First-principles data

## (110) GaLiAu surface (space group F-43m, cubic), 19.1 Å film
RPBE+D3 results
remark: doubtful: it includes the strain energy of another functional's geometry
surface energy σ: 0.94 J/m²

## Cd2SeTe (space group P3m1), (11-20) surface, 8.9 Å film
MACE-MPA-0 (machine-learned potential) results
surface energy σ: 0.16 J/m²

## (11-20) CaSr$_2$F$_6$ surface (space group P-3m1, trigonal), 7.9 Å film
PBEsol results
remark: doubtful: it includes the strain energy of another functional's geometry
surface energy σ: 0.56 J/m²

## CoNiSi4 (space group Pmmn), (100) surface, 3.8 Å film
r²SCAN results
remark: doubtful: it includes the strain energy of another functional's geometry
surface energy σ: 1.68 J/m²